First-principles data

| crystal | space group | functional | result | measured |
|---|---|---|---|---|
| ThW2Al20 | #227 | r²SCAN | energy of formation -0.1 eV/atom | - |
| InSnCl3 | #36 | r2SCAN+rVV10 with independent particles and HSE06's gap | electronic permittivity by independent particles 5.04; spread of the onset of absorption between polarisations 0.88 eV; limiting solar efficiency of a film 500 nm thick 10.0 %; absorption coefficient at 589 nm 0.00 per μm | - |
| 1212-phase TlBa2CaCu2O7 | - | r2SCAN+rVV10 | net moment 0.0 μB/atom | - |
| UHfC2 | #123 | r²SCAN | largest atomic moment 0.68 μB; magnetisation 0.00 T; size of the spin polarisation at Fermi level 0.0 %; lead of parallel spins over the best other order -26.5 meV per magnetic atom | - |
| PbLa2S4 | #17 | r2SCAN+rVV10 | lowest optical vibration at Γ 30 cm⁻¹; highest vibration at Γ, with the longitudinal shift 291 cm⁻¹ | - |
| LuPdSn | P-62m | r²SCAN | volume 21 Å³/atom | - |
| KAgSe | #129 | HSE06 | computed least direct gap 1.37 eV; density 4.72 g/cm³; energy above competing phases 25 meV/atom | density = 4.84 g/cm³ (PbFCl type, X-ray density, X-ray diffraction) |
| LiAlP2S6 | #146 | r2SCAN+rVV10 | volume 20 Å³/atom | - |